First-principles data

r2SCAN meta-GGA predicts that a Zn atom (bonded to 4 O; 2.99 Å from the defect) at an O vacancy holding one H (charge -1; as H on metal; the missing O was bonded to 2 In and 1 Ga; nearest metals Zn at 1.7 Å, In at 2.0 Å, In at 2.5 Å, Zn at 3.0 Å and Ga at 3.5 Å) in melt-quenched amorphous InGaZnO4 (quench rate 270 K/ps) (remark: such values missed their lab check; a learned potential made the glass; it may ionize in a larger cell; metals trap two of the electrons, and in HSE06 such forms are almost never as stable as charge +1) has a ⁶⁷Zn quadrupole coupling constant (C_Q) of 23.3 MHz and a quadrupolar asymmetry of 0.54.
GGA-PBEsol predicts that sulfur interstitial at an edge dislocation with Burgers vector b = 1/2⟨110⟩ in Rh in Fm-3m, no. 225 (b = 1/2⟨110⟩, line direction ⟨112⟩, slip plane (111), defect spacing of 9.3 Å along the line) (remark: the same calculation in r2SCAN missed its lab check in other metals) has an Eb to the dislocation, positive if attractive of 2.30 eV.
HSE06 hybrid DFT predicts that the carbon interstitial in c-BN (minimum-energy geometry along the jump path) (remark: a rival form or path lies close; not checked against measurements) has a V_rel (q = 0) of 11.3 Å³.
GGA-PBEsol gives titanium at the coincidence-lattice interface of copper (111) with the nitrogen-terminated (0001) face of WC-type TaN (areal solute density 1/0.66 nm⁻², commensurate 4:3 surface cells, θ = 30°, ε(TaN) = -0.6%, -0.6%) (remark: the same calculation in r2SCAN missed its lab check; an idealized interface, with no sites tried inside the TaN; the two sides sheared, so it depends on the coverage; the fracture surfaces are metastable) a free-surface minus interface segregation energy per solute atom (Rice-Wang, negative = embrittling), with the solute on the TaN fracture surface of -0.93 eV.
rev-vdW-DF2//r2SCAN+rVV10 predicts that Ti(OiPr)4 adsorbed on amorphous Si3N4 with 4.3 NH2 and 4.3 NH per nm² (molecularly adsorbed at 0.43 per nm²) (remark: not checked against measurements; partly dissociated, with a bond stretched by over 18%; one small patch, and a learned potential made the glass; the surface is metastable, as it has a lower form; a bond of the surface opens) has an E_ads (negative for stable adsorption) of -1.41 eV.
rev-vdW-DF2 gives an ordered monolayer of the thiol C11H24S (R-SH → RS* + H*, R = undecyl, H* on a surface anion) on adsorbate-free anatase TiO2(101) (Γ = 3.45 molecules nm⁻², 2/cell) (remark: protons moved, so the layer isn't quite the equation's product) a no. of gauche bonds in tails of 0 per cell, a mean count of surface attachment bonds of 1 per molecule and an average S–Ti bond length (molecule–surface) of 2.58 Å.
GGA-PBEsol predicts that Hf0.5Zr0.5O2 (polar orthorhombic, No. 29) doped with Y on 3.12% of cation sites and H on 1.56% of anion sites (fully relaxed, one Zr16Hf15YO63H special quasirandom structure (SQS), single-domain, x_1 along the long axis and x_3 along P, with P referenced to fluorite) (remark: not checked against measurements) has a piezoelectric tensor component e33 of -1.41 C/m2, a piezoelectric tensor component e31 of -1.45 C/m2, a piezoelectric tensor component e32 of -1.55 C/m2, a piezoelectric tensor component e15 of -0.22 C/m2 and a piezoelectric tensor component e24 of 0.71 C/m2.
r2SCAN-D4//ωB97X-D3(BJ) gives WS2⁻ formation by electron attachment to gas-phase WS3 with loss of a neutral sulfur atom (remark: not checked against measurements) a thermodynamic energy threshold E_thr at 0 K of 2.44 eV.
r2SCAN molecular dynamics predicts that one impact of a neutral 15 eV Ar atom on rearranged form of amorphous SiO2 with F (incident along the normal, aimed at a point 0.1 Å from the highest Si atom, on a line that passes 0.89 Å from F 0.8 Å above the top and 0.10 Å from Si 0.4 Å below the top, slab at 0 K) (remark: not checked against measurements; one trajectory, not a mean; a learned potential made the glass) has a number of unhealed bond breaks in the slab of 0.00.
r2SCAN+rVV10//rev-vdW-DF2 gives the reaction C2H2* → CHC* + H* on Hf/N-terminated HfN(100) (remark: the same calculation in rev-vdW-DF2 missed its lab check) a transition-state energy referenced to the vapour-phase reactant of -1.29 eV.
GGA-PBEsol predicts that S on Cu's site in Cu in Fm-3m (remark: this method missed its lab check) has an elastic dipole P, with Pij = P δij (positive for expansion of the host) of 3.3 eV.
HSE06 on r2SCAN geometries gives an O atom (neighbours Ga at 1.87 Å (which has 3 O), Ga at 1.88 Å (5 O), Zn at 2.26 Å (5 O), Zn at 2.37 Å (5 O); 2.94 Å from the defect) at an O vacancy holding one H (charge 0; as H on metal; the missing O was bonded to 1 In and 2 Ga; nearest metals Ga at 1.6 Å, Ga at 1.9 Å, In at 2.5 Å, Zn at 3.3 Å and In at 3.5 Å) in amorphous In-Ga-Zn oxide (In:Ga:Zn = 1:3:2) (remark: not checked against measurements; a learned potential made the glass; it may ionize in a larger cell; this form is never the stable one in HSE06) a ¹⁷O isotropic hyperfine coupling constant of -75.4 MHz, a smallest-magnitude principal value of the ¹⁷O hyperfine tensor of -67.8 MHz, an intermediate-magnitude principal value of the ¹⁷O hyperfine tensor of -68.4 MHz and a ¹⁷O hyperfine tensor eigenvalue of greatest magnitude of -90.0 MHz.